First-principles data

| Compound | Space group | observed | Method | E_form [eV/atom] |
|---|---|---|---|---|
| In₄HgTe₃ | P2/c | - | DFT (r2SCAN) | -0.30 |
| InAs | P42/mnm | InAs (F-43m): formation enthalpy -58.6 kJ/mol (298 K) | r²SCAN+rVV10 | -0.28 |
| Ti4Al | P21/m | - | DFT (r2SCAN) | -0.21 |
| SnIr₂Sr₂ | Immm | - | r²SCAN+rVV10 | -0.47 |
| Zr2SnSi3 | C2221 | - | DFT (r2SCAN) | -0.43 |
| Ta₂Mg₂O₇ | C2/m | - | DFT (r2SCAN) | -3.04 |
| SrPdIn4 | Cmcm | - | DFT (r2SCAN) | -0.55 |
| SiO₂ | I4̄2d | SiO2 (α quartz, P3121): formation enthalpy -911 kJ/mol (298.15 K) | DFT (r2SCAN) | -3.02 |